DFT results

Task: estimate the PBEsol result for Sc2PI2 (space group P-3m1).
Answer: ρ_ph(300 K) along the most conductive axis 18.36 μΩ cm, resistivity anisotropy ρ_max/ρ_min 30.48, resistivity due to phonon scattering at 77 K, calculated with Ziman's formula 3.25 μΩ cm, phonon-limited TCR at 300 K 0.38 % per K, Drude relaxation time at 300 K 19.7 fs and PBEsol plasma energy 3.03 eV

Q: What does PBEsol give for MgAg7 (space group I4/mmm)?
A: The ρ_ph(300 K) along the most conductive axis is 2.75 μΩ cm, the resistivity anisotropy ρ_max/ρ_min is 1.15 and the electrical resistivity of a square nanowire 8 nm wide at 300 K is 13.1 μΩ cm.